Computed values

Hf6CO (space group C2/m, monoclinic) / DFT-r2SCAN / shear modulus 56.6 GPa / Young's modulus 151 GPa / Poisson ratio 0.33 / density 12.9 g/cm³ / hydrostatic bulk modulus 152 GPa / universal anisotropy index 2.8
BiN2F3 (space group P2_1/m, monoclinic) / r2SCAN+rVV10 / shear modulus 6.8 GPa / Young's modulus 17.2 GPa / Poisson ratio 0.26 / density 4.65 g/cm³ / hydrostatic bulk modulus 9.3 GPa / universal anisotropy index 13